Q: What does r2SCAN give for boron-site phosphorus (next to 1 B and 2 C) in B2CY (Pbam) (1 in 16)?
A: The substitutional energy is 1.43 eV.

Q: What does HSE06 give for germanium-site lithium in A15 GeNb3 (1 in 8)?
A: The substitutional energy is 3.12 eV.